Within DFT-r2SCAN, NaLi2RhH6 [P-3m1] is found to have a basal-plane hole effective mass of 2.5 m0 and an effective hole mass along the crystallographic c axis of 28 m0.
Mg₃Au₄Zn₄ [Immm] was studied in DFT-r2SCAN, where its spectral extent of optical hyperbolicity equals 0.00 eV and its average interband ε₂ between 800 and 2500 nm equals 60.
TaPdP2 [Pnma] was studied in DFT-r2SCAN, where its plasma energy equals 2.90 eV, its rms Fermi velocity ⟨v_F²⟩^(1/2) equals 4.23 ×10⁵ m/s, its interconnect figure of merit ρλ equals 28.2 ×10⁻¹⁶ Ω m², its lowest Drude plasma frequency equals 2.42 eV, its largest intraband plasma frequency equals 3.24 eV and its resistivity × MFP along the best axis equals 23.2 ×10⁻¹⁶ Ω m².
MnCu₃Zn₄ [Pmma] was studied in DFT-r2SCAN, where its total magnetic moment per atom equals 0.0 μB per atom.
TaNiPdPt [I-4m2] was studied in DFT-r2SCAN, where its ρλ figure of merit along the worst transport axis equals 16.4 ×10⁻¹⁶ Ω m².
Ba₆Sb₃O₂ [I4/mmm] was studied in r2SCAN+rVV10, where its spectral extent of optical hyperbolicity equals 0.00 eV and its average interband ε₂ between 800 and 2500 nm equals 3.0.
C₁₄H₂₀N₂NaO₂P [Cc] was studied in r2SCAN+rVV10, where its a-axis hole effective mass equals 4.2 m0 and its hole effective mass along the b axis equals 10 m0.
Ca₄Ni₃Zn [Pmm2] was studied in DFT-r2SCAN, where its ρλ figure of merit along the worst transport axis equals 53.3 ×10⁻¹⁶ Ω m².